Computed values

With PBEsol on HSE06 geometries, we obtain for a complex of a substitutional Nb impurity at the Zr site and a substitutional Sr impurity at the Zr site (NbZr–SrZr) in monoclinic ZrO$_2$ (charge -2, spin 1/2, about C1 symmetry, nucleus: Zr with 7 O at 1.99 to 2.31 Å, 3.92 Å from the atom with the most spin) (remark: hardly checked against measurements for such a metal; the isotropic part lacks core polarization) a b(⁹¹Zr) (axial hf coupling, A∥ = a + 2b) of 1.47 MHz.